[DFT-HSE06] N on C's site with added H near the interface of nitrided SiO2 on the polar faces of 4H-SiC, 1.4 Å into the 4H-SiC from interface 1, the Si face, (0001), of 4H-SiC against nitrided SiO2 (remark: one site in one model; its depth differs with its charge; this method missed its lab check): (+2/0) charge transition level above the VBM of 4H-SiC = 2.13 eV
[DFT-PBEsol] RuAl (Pm-3m), adsorbed atomic O on the (110) surface, unreconstructed, with the step along [1-11], on the vicinal (5 4 -1) surface with terraces 10.9 Å wide, one O per 10.3 Å of step, with O in the terrace's middle, bonded to 2 Al of the terrace and 2 Ru of the terrace: height relative to the unrelaxed terrace = 1.01 angstrom, shortest O-Al interatomic distance = 1.84 angstrom
[DFT-r2SCAN] hydroxylated monoclinic HfO2(-111), with 2.3 terminal OH and 2.3 bridging OH per nm², after adding 6.1 HF per nm², one impact of a neutral 25 eV Ar atom, incident along the normal, aimed at a point 0.1 Å from the highest Hf atom, on a line that passes 1.56 Å from H 0.9 Å above the top and 1.62 Å from H 0.8 Å above the top, slab at 0 K (remark: not checked against measurements; a longer run might end differently; one trajectory, not a mean): net energy change of the relaxed slab plus any departed species at rest, relative to the pristine slab and the free projectile = 4.16 eV
[DFT-PBEsol] cubic copper (Cu) (Fm3̄m), bismuth replacing copper at the 60-degree (1/2)⟨110⟩ dislocation, Burgers vector 1/2⟨110⟩, line along ⟨110⟩, glide plane (111), one defect per 7.6 Å of line: distance between Bi and its closest neighboring atom at the core = 2.61 angstrom, net charge of Bi at the dislocation core from Löwdin population analysis = -0.74 e, distance r from the core center, most stable site = 3.5 angstrom, excess Voronoi volume of the lowest-energy site, evaluated in the undecorated dislocation core = 5.9 %
[ωB97M-V/SMD//B3LYP-D4] aqueous cleavage of the Si-C bond of Si(OH)₃-CH₂F (a cluster model of a low-k film, as made or after a plasma) by water, 3 further explicit waters, in pure water, associative path (remark: this method missed its lab check; the change with temperature is unreliable): Gibbs free energy of activation ΔG‡ at 80 °C for the greatest climb from the reactants or any previously reached minimum = 187.6 kJ/mol, log10 of the Eyring rate constant per bond (s⁻¹) in pure water at 80 °C = -14.9, Gibbs free energy of activation ΔG‡ at 160 °C for the greatest climb from the reactants or any previously reached minimum = 202.6 kJ/mol, log10 of the Eyring rate constant per bond (s⁻¹) in pure water at 160 °C = -11.5
[harmonic transition-state theory on r²SCAN+rVV10//rev-vdW-DF2] dissociation of adsorbed (CH₃)₂NNH₂ into adsorbed CH₃N(CH₂)NH₂ and H on Cl-precovered Ru(0001) (5.9 Cl atoms per nm²), 1.02 nm² cell (remark: the same calculation in rev-vdW-DF2 missed its lab check on clean surfaces' barriers; may be too fast, as any rise to the separated fragments isn't counted): log10 of the forward rate coefficient in s⁻¹ at 200 °C = 8.4, log10 of the forward rate coefficient in s⁻¹ at 300 °C = 9.0, log10 of the forward rate coefficient in s⁻¹ at 400 °C = 9.4
[binary-encounter-Bethe (BEB) theory on Hartree-Fock orbitals with an ωB97M-V threshold] gaseous AlMe2(hmds), name: (bis(trimethylsilyl)amido)dimethylaluminium (remark: not checked against measurements): total electron impact ionisation cross-section at 10 eV = 0.282 Å², total electron impact ionisation cross-section at 12 eV = 0.934 Å², total electron impact ionisation cross-section at 15 eV = 3.55 Å², total electron impact ionisation cross-section at 20 eV = 11.7 Å², total electron impact ionisation cross-section at 30 eV = 23.0 Å², total electron impact ionisation cross-section at 50 eV = 32.1 Å²
[r²SCAN ΔSCF on r²SCAN+rVV10 geometries] amorphous SiO2 with 2.1 OSiMe3 and 2.1 OH per nm², O atom (in C2HF3O2; bonded to C, and to Si of the surface) of reacted CF3COOH (turned into C3H4F3O2 (with CH3 from the slab, on Si)), coverage 0.69 per nm² (remark: not checked against measurements; one small patch, and a learned potential made the glass; the surface is metastable, as it has a lower form; other products may be lower): O 1s XPS chemical shift referenced to the O atom bonded to C in the free CF₃COOH molecule = -2.37 eV, initial-state term of ΔE_B(O 1s) relative to O attached to C in CF₃COOH gas = -1.13 eV, final-state relaxation contribution to the O 1s chemical shift from oxygen bonded to carbon in the free CF₃COOH molecule = -1.24 eV